Within PBEsol ΔSCF on r2SCAN geometries, In on Hf's site next to S on O's site in monoclinic HfO2 (P21/c) (charge -1, on the O site with 3 Hf at 2.04 to 2.14 Å, atom: Hf with 6 O at 2.04 to 2.27 Å and 1 S at 2.53 Å, 2.5 Å from the defect) (remark: such values missed their lab check, which had only other elements; the frozen core may make Hf's shifts 10 to 20% too large) is found to have a Hf 4f BE shift vs. pristine crystal of -0.32 eV.

Within HSE06 ΔSCF on r2SCAN geometries, a hafnium dopant on a gallium site paired with a calcium dopant on a gallium site in monoclinic gallia (charge 0, on the Ga site with 6 O at 1.94 to 2.07 Å, atom: Hf with 6 O at 1.96 to 2.16 Å, part of the defect) (remark: such values missed their lab check, which had only other elements; the frozen core may make Hf's shifts 10 to 20% too large) is found to have a Hf 4f core-level shift with respect to Hf_Ga in the +1 charge state of -0.63 eV.

A Hf atom (bonded to 7 O at 1.96 to 2.40 Å; bonded to the added O; 0.1 Å into the amorphous SiO2 from the interface) at interstitial O (charge -2; 1.4 Å into the amorphous SiO2 from the interface) in a stack of amorphous HfO2 on an amorphous SiO2 substrate was studied in r2SCAN ΔSCF on HSE06 geometries (remark: atoms' shifts narrowly missed their lab check; one small model of the interface; includes a wider rearrangement of the stack; the frozen core made Hf's shifts 21% too large in test molecules; includes this model's interface dipole), where its Hf 4f binding energy shift relative to the average inside the defect-free amorphous HfO2 equals 0.12 eV.

Within r2SCAN ΔSCF on HSE06 geometries, a Hf atom (bonded to 5 O at 2.04 to 2.40 Å and 1 N at 2.04 Å; bonded to the added N; 2.4 Å into the amorphous HfO2 from the interface) at an O vacancy with added N (charge -1; 1.0 Å into the amorphous HfO2 from the interface) in a stack of amorphous HfO2 on an amorphous InGa3Zn2O8 substrate (remark: atoms' shifts narrowly missed their lab check; one small model of the interface; the frozen core made Hf's shifts 21% too large in test molecules) is found to have a Hf 4f binding energy shift relative to the average inside the defect-free amorphous HfO2 of -0.65 eV.

Within HSE06 ΔSCF, a Hf atom (bonded to 5 O at 2.02 to 2.18 Å; 2.1 Å from the defect's centre; 2.5 Å into the amorphous HfO2 from the interface) at an O vacancy (charge 0; 2.7 Å into the amorphous HfO2 from the interface) in a stack of HfO2/Si(001) (remark: atoms' shifts narrowly missed their lab check; one small model of the interface; the frozen core made Hf's shifts 21% too large in test molecules) is found to have a Hf 4f chemical shift relative to the same atom in the absence of the defect of -0.51 eV.

Hf on Si's site next to S on O's site in α-quartz SiO2 (P3221) (charge 0, atom: Hf with 3 O at 1.92 Å and 1 S at 2.37 Å, part of the defect) was studied in HSE06 ΔSCF on r2SCAN geometries (remark: such values missed their lab check, which had only other elements; the frozen core may make Hf's shifts 10 to 20% too large), where its Hf 4f core-level shift with respect to Hf_Si in the 0 charge state equals -0.17 eV.

Within r2SCAN ΔSCF on HSE06 geometries, a Hf atom (bonded to 5 O at 1.89 to 2.17 Å; 2.9 Å from the defect's centre; 2.8 Å into the amorphous Hf0.5Zr0.5O2 from the SiO2/Hf0.5Zr0.5O2 interface nearest the channel's lower face) at interstitial H (charge +1; 4.9 Å into the amorphous Hf0.5Zr0.5O2 from the SiO2/Hf0.5Zr0.5O2 interface nearest the channel's upper face) in a stack of Si(001)/SiO2/Hf0.5Zr0.5O2 stack (remark: atoms' shifts narrowly missed their lab check; one small model of the interface; without the defect, a final state kept from drawing electrons into an empty level; a final state kept from drawing electrons into an empty level; the frozen core made Hf's shifts 21% too large in test molecules) is found to have a Hf 4f chemical shift relative to the same atom in the absence of the defect of 0.13 eV.

A Hf atom (bonded to 5 O at 1.98 to 2.24 Å and 2 Pt at 3.03 to 3.06 Å; 3.6 Å from the defect's centre; 3.0 Å into the monoclinic HfO2(010) from the electrode's outer plane) at C on O's site (1.3 Å outside the electrode's outer plane) in a stack of monoclinic-phase HfO2(010) between two Pt(111) electrodes was studied in PBEsol ΔSCF on r2SCAN geometries (remark: atoms' shifts narrowly missed their lab check; one small model of the interface; atoms move off their sites; the shift's zero is unsure by a few tenths of an eV; the frozen core made Hf's shifts 21% too large in test molecules), where its Hf 4f binding energy minus its mean over atoms 3 to 5.5 Å from the metal in monoclinic HfO2(010) without the defect equals -0.10 eV, its initial-state part of the Hf 4f XPS chemical shift, measured from the mean line position 3–5.5 Å away from the metal in (010)-oriented monoclinic HfO2 with the defect absent equals 0.36 eV and its Hf 4f final-state shift relative to the mean line of defect-free monoclinic HfO2(010) between 3 and 5.5 Å from the metal equals -0.46 eV.

A Hf atom (bonded to 6 O at 1.92 to 2.32 Å; 0.2 Å into the amorphous SiO2 from the SiO2/HfO2 interface nearest the channel's upper face) in a stack of HfO2/SiO2/Si0.75Ge0.25(001) (channel strained to Si) was studied in HSE06 ΔSCF (remark: atoms' shifts narrowly missed their lab check; one small model of the interface; the alloy is an ordered stand-in; a final state kept from drawing electrons into an empty level; the frozen core made Hf's shifts 21% too large in test molecules; includes this model's interface dipole), where its Hf 4f binding energy shift relative to the average inside the amorphous HfO2 equals 0.06 eV.

Within HSE06 ΔSCF on r2SCAN geometries, a hafnium dopant on a lanthanum site paired with a hafnium dopant on a lanthanum site in A-lanthanum(III) oxide (charge 0, on the O site with 4 La at 2.37 to 2.45 Å, atom: Hf with 6 O at 2.10 to 2.16 Å, part of the defect) (remark: such values missed their lab check, which had only other elements; the frozen core may make Hf's shifts 10 to 20% too large) is found to have a Hf 4f core-level shift with respect to Hf_La in the +1 charge state of -0.45 eV.

A Hf atom (bonded to 5 O at 1.93 to 2.77 Å and 1 Si at 2.79 Å; 1.6 Å from the defect's centre; 1.7 Å into the amorphous HfSiO4 from the interface) at an O vacancy (charge 0; 0.4 Å into the amorphous HfSiO4 from the interface) in a stack of HfSiO4/Si(001) was studied in HSE06 ΔSCF (remark: atoms' shifts narrowly missed their lab check; one small model of the interface; the frozen core made Hf's shifts 21% too large in test molecules), where its Hf 4f binding energy shift relative to the average inside the defect-free amorphous HfSiO4 equals -0.81 eV.

Hf on Ge's site next to a vacancy of Ge in α-quartz GeO2 (P3121) (charge 0, atom: Hf with 5 O at 1.94 to 2.74 Å, part of the defect) was studied in PBEsol ΔSCF on r2SCAN geometries (remark: such values missed their lab check, which had only other elements; the frozen core may make Hf's shifts 10 to 20% too large), where its Hf 4f core-level shift with respect to Hf_Ge in the 0 charge state equals 0.34 eV.

A Hf atom (bonded to 7 O at 1.99 to 2.43 Å; 2.7 Å from the defect's centre; 1.0 Å into the amorphous HfO2 from the interface) at interstitial H (charge +1; 0.7 Å into the amorphous HfO2 from the interface) in a stack of amorphous HfO2 on amorphous Al2O3 was studied in r2SCAN ΔSCF on HSE06 geometries (remark: atoms' shifts narrowly missed their lab check; one small model of the interface; includes a wider rearrangement of the stack; the frozen core made Hf's shifts 21% too large in test molecules), where its Hf 4f binding energy shift relative to the average inside the defect-free amorphous HfO2 equals 0.70 eV.

Within PBEsol ΔSCF on HSE06 geometries, a Hf atom (bonded to 6 O at 2.02 to 2.16 Å; 2.4 Å from the defect's centre; 3.9 Å into the orthorhombic Hf0.5Zr0.5O2 from the interface) at an O vacancy (charge +2; 4.5 Å into the orthorhombic Hf0.5Zr0.5O2 from the interface) in a stack of amorphous SiO2 with an orthorhombic Hf0.5Zr0.5O2(100) overlayer (remark: atoms' shifts narrowly missed their lab check; one small model of the interface; the alloy is an ordered stand-in; includes a wider rearrangement of the stack; the frozen core made Hf's shifts 21% too large in test molecules) is found to have a Hf 4f core-level binding-energy shift relative to the mean line inside the defect-free orthorhombic Hf0.5Zr0.5O2 of 0.27 eV, an initial-state part of the Hf 4f shift relative to the mean line inside the orthorhombic Hf0.5Zr0.5O2 without the defect of 0.27 eV and a final-state relaxation contribution to the Hf 4f binding energy shift relative to the average for atoms inside pristine orthorhombic Hf0.5Zr0.5O2 of 0.00 eV.

Within PBEsol ΔSCF on r2SCAN geometries, an oxygen self-interstitial paired with a hafnium dopant on a zirconium site in monoclinic zirconium oxide (P2_1/c) (charge -2, atom: Hf with 7 O at 2.04 to 2.33 Å, part of the defect) (remark: such values missed their lab check, which had only other elements; the frozen core may make Hf's shifts 10 to 20% too large) is found to have a Hf 4f core-level shift with respect to Hf_Zr in the 0 charge state of -0.35 eV.

A Hf atom (bonded to 6 O at 2.02 to 2.46 Å; 2.1 Å from the defect's centre; 2.0 Å into the amorphous HfO2 from the interface) at an O dangling bond (backed by one Hf) (charge -1; 2.0 Å into the amorphous HfO2 from the interface) in a stack of 1L WS2 covered by amorphous HfO2 was studied in HSE06 ΔSCF on HSE06+D3(BJ) geometries (remark: atoms' shifts narrowly missed their lab check; one small model of the interface; the frozen core made Hf's shifts 21% too large in test molecules), where its Hf 4f chemical shift relative to the same atom in the absence of the defect equals -0.22 eV.